First-principles data

- an O vacancy with added 2 H near the interface of monoclinic HfO2(001) on amorphous SiO2, 5.9 Å into the monoclinic HfO2 from interface 1: HISS (remark: one site in one model; the passivant doesn't stay bonded at the defect; its depth differs with its charge; the same calculation in HSE06 missed its lab check) height of the +4/+2 charge-state transition level above the valence band maximum of monoclinic HfO2 2.20 eV
- amorphous In-Ga-Zn oxide (In:Ga:Zn = 5:1:3), hydroxyl's O at interstitial H (charge -1; with two electrons trapped on metals): LAK ΔSCF on r2SCAN geometries (remark: a learned potential made the glass; without the cell's charged background, about 0.2 eV higher per unit of positive charge; most sites may ionize in a larger cell; some sites aren't minima in HSE06; most sites include a lasting rearrangement of the glass; most sites are probably less stable than at charge +1) O 1s BE shift vs. the defect-free film's O mean (average of 26 sites) 1.25 eV, O 1s core-level binding energy shift relative to the O average in the defect-free film (minimum over 26 sites) 0.35 eV, maximum ΔEB(O 1s) over 26 sites, referenced to the mean for O in the defect-free film 2.14 eV, O 1s core-level binding energy shift relative to the O average in the defect-free film, averaged over the 10 sites bonded to 2 In and 1 Zn 1.19 eV, mean O 1s core-level binding-energy shift over the 4 sites bonded to 3 In (relative to the O mean in the defect-free film) 1.18 eV
- protonolysis reaction NbCl3I2(g) + HI(g) → NbCl2I3(g) + HCl(g): ωB97X-D3(BJ) length of the newly formed Nb–I bond in the first product 2.60 Å, MBO of the newly formed Nb–I bond in product 1 1.26, Hirshfeld charge of Nb in the first product 0.55 e, newly formed H–Cl bond distance in product 2 1.28 Å, H-Cl Mayer BO (bond formed, product 2) 0.99
- H2 adsorbate on a hydroxylated monoclinic HfO2(001) surface with a bridging OH coverage of 7.6 per nm², undissociated, 0.95 molecules/nm²: r2SCAN+rVV10 (remark: not checked against measurements) adsorption energy (negative if bound) -0.13 eV
- In-Ga-Zn oxide (amorphous, 5:1:6 metal atomic ratio), H atom (neighbours Zn at 1.74 Å (which has 3 O), Zn at 1.75 Å (3 O), Zn at 1.91 Å (3 O); nearest O at 2.73 and 2.82 Å) at an O vacancy holding one H (charge +1; as H on metal; the missing O was bonded to 4 Zn; nearest metals Zn at 1.9 Å, Zn at 1.9 Å, Zn at 1.9 Å, Zn at 2.2 Å and Ga at 3.4 Å): r2SCAN (remark: such values missed their lab check, which had only other elements; a learned potential made the glass) ²H quadrupole coupling constant C_Q -0.043 MHz, electric field gradient asymmetry parameter 0.55
- α-Ga2O3 (R-3c) with F on 2.08% of the O sites (1.3×10²¹ cm⁻³), periodic array of neutral dopants, at the undoped r2SCAN lattice: r2SCAN (remark: not checked against measurements) change in Fermi level penetration into the conduction band caused by the spin–orbit interaction (undoped host, rigid-band model, matched electron concentration) 0.000 eV
- the reaction SiH3N(CH3)2* → N(CH3)2* + SiH3* on Si-terminated Mo3Si(110) precovered with 8.9 Cl per nm², 1.35 nm² cell: RPBE//rev-vdW-DF2 (remark: the surface itself rearranges; the layer rearranges into a higher form than its reference, and a lower one may exist) TS energy vs. gas-phase reactant 4.53 eV
- monoclinic ZrO2 in P2_1/c, defect pair of a titanium dopant on a zirconium site and fluorine at an interstitial site, charge -2, spin 1/2, about C1 symmetry, nucleus: O with 3 Zr at 2.13 to 2.20 Å and 1 Ti at 2.30 Å, 2.3 Å from the atom with the most spin: PBEsol on HSE06 geometries ¹⁷O A_iso -1.45 MHz, ¹⁷O anisotropic hfi parameter (A∥ − a)/2 -1.82 MHz, ¹⁷O quadrupolar coupling constant CQ 0.37 MHz, N↑ − N↓ in the atom's Voronoi cell 0.014 electrons
- ferroelectric orthorhombic HfO2 (space group Pca21) with 1.56% of the anion sites occupied by Se, uniform P → −P switching, O through the cation planes via Pbcm, unstressed Hf32O63Se cell: r2SCAN+rVV10 mean anion displacement between the two polarization states, relative to the cations 0.661 Å, effective charge of an anion over its travel -2.05 e
- gas-phase addition W((CH3)3CN)2(N(CH3)2)2 + SiH2Cl2 → W(SiH2ClNC(CH3)3)((CH3)3CN)(N(CH3)2)2Cl: ωB97M-V//ωB97X-D3(BJ) (remark: not checked against measurements) heat of reaction ΔH at 298 K -64.5 kJ/mol, reaction free energy ΔG at 100 °C and 1 bar 17.9 kJ/mol, reaction free energy ΔG at 200 °C and 1 bar 39.3 kJ/mol, reaction free energy ΔG at 300 °C and 1 bar 60.3 kJ/mol, reaction free energy ΔG at 400 °C and 1 bar 81.1 kJ/mol
- Au(100) surface carrying 11.9 adsorbed hydrogen atoms per nm², with no termination before adsorption, 1.34 nm² slab cell: r2SCAN+rVV10 (remark: from a provisional projection) ⟨ICOHP⟩ of intact Au–Au back bonds, before modification, surface Au sites taking up 2 added H -0.71 eV, bond-averaged ICOHP for intact back bonds from surface Au with 2 added H to neighboring Au, after modification -0.56 eV
- α-Al2O3 in R-3c, Ru on Al's site, charge +1, spin 1, about C1 symmetry, nucleus: Ru with 6 O at 1.93 to 1.99 Å, part of the defect and with the most spin: r2SCAN on HSE06 geometries (remark: transition-metal guests' couplings missed their lab check; the orbital term is left out, and may be large) one third of the trace of the ¹⁰¹Ru hyperfine tensor 77.2 MHz, ¹⁰¹Ru uniaxial hyperfine parameter (A∥ − A_iso)/2 -17.9 MHz
- Ca+Ti co-substituted rocksalt Al0.67Sc0.33N (cation-site fractions: 4.17% Ca, 4.17% Ti), zero pressure, one Al28Sc16Ti2Ca2N48 SQS: PBEsol (remark: not checked against measurements) cell length a 4.254 Å
- a bilayer of GaSe-type GaInS2 (S-In-Ga-S from the bottom) on SnSe2 sliding from AbC AccA to AbC BaaB stacking, sites lettered from the bottom, anions in capitals, strained to a common lattice: LDA (remark: not checked against measurements) τ_max out of AbC AccA stacking 331 MPa
- gas-phase dissociative electron attachment e⁻ + MnCp(CO)(N2) → MnCp(CO)⁻ + N2: r2SCAN-D4//ωB97X-D3(BJ) (remark: not checked against measurements; a ground state's spin is unsure) thermodynamic threshold energy at 0 K -0.08 eV
- gaseous Al(iPr)Cl, name: chloro(isopropyl)aluminium: binary-encounter-Bethe (BEB) theory on G0W0 levels//ωB97X-D3(BJ) (remark: this method missed its lab check) peak electron-impact total ionization cross section (TICS) 15.9 Å²
- elementary step Al(CH3)2Cl* + RuCl4* → Al(CH3)2Cl2* + RuCl3* on Al/Ru-terminated RuAl(110): RPBE//rev-vdW-DF2 (remark: close to its periodic image, so may depend on the cell's size; only an estimate, as no saddle converged; further bonds break past the saddle) energy barrier measured from the isolated adsorbed reactants 1.91 eV
- ZrN in Fm-3m, in tension along [221], other stresses relaxed: r2SCAN ΔV/V0 at 1% tensile strain 0.4 %, ΔV/V0 at 2.5% tensile strain 1.1 %, ΔV/V0 at 5% tensile strain 2.3 %, ΔV/V0 at 7.5% tensile strain 3.5 %, ΔV/V0 at 10% tensile strain 4.8 %, ΔV/V0 at 12.5% tensile strain 6.2 %
- the aqueous cleavage of the Si-O bond of Si(OSiH3)2(CH3)-OSiH3 (a cluster model of a low-k organosilicate) by water (helped by acetic acid), 3 further explicit waters, etchant at 1 mol/L, associative path: ωB97M-V/C-PCM//B3LYP-D4 (remark: this method missed its lab check) largest free energy barrier at 25 °C measured from the reactants or any preceding minimum 97.9 kJ/mol, decadic logarithm of the Eyring–Polanyi rate per bond in s⁻¹ at 25 °C with etchant at 1 mol dm⁻³ -4.4
- decomposition of CH2CCHCCH2* into CH2CCHCCH* and H* over Ni/Si-terminated NiSi(010) (lattice constants ordered b < a < c): optB88-vdW//rev-vdW-DF2 (remark: not checked against measurements) reaction energy for separately adsorbed reactants and products 0.18 eV
- amorphous phase of GeS2, reaction S-S + NH3 → S-NH2 + H-S of one molecule with one S-S bond, at one 2.06 Å bond picked as typical, with the attacked S bonded to 2 S, and the leaving S to 1 S and 1 Ge at an angle of 96° to the bond: PBE0-D3(BJ) on r2SCAN+rVV10 geometries (remark: not checked against measurements; a learned potential made the glass) insertion energy of the intact molecule from the gas phase to a site beside the bond in the empty glass -0.41 eV
- bixbyite In2O3, defect pair of a tungsten dopant on an indium site and an indium-site vacancy, charge +1, spin 1/2, on the In site with 6 O at a mean 2.18 Å and the In site with 6 O at a mean 2.19 Å, about C1 symmetry, nucleus: In with 6 O at 2.10 to 2.27 Å, 2.22 Å from the atom with the most spin: PBEsol on HSE06 geometries (remark: this charge is never the stable one; the sign means little, as η is near 1) indium-115 quadrupole coupling constant eQV_zz/h 150 MHz
- the gas-phase oxidative addition MoCl4 + SiHCl3 → MoH(SiCl3)Cl4: r2SCAN-D4//ωB97X-D3(BJ) (remark: the same calculation in ωB97M-V missed its lab check on transition metals' reaction enthalpies) heat of reaction ΔH at 298 K 118.5 kJ/mol
- one Ta atom on free-standing pristine monolayer 1H-MoS2, at 6% biaxial tension: rev-vdW-DF2 on r2SCAN+rVV10 geometries (remark: not checked against measurements; the top is a crossing of two electronic states; a trap on the path costs more to leave) barrier to cross the sheet from its landing position 1.33 eV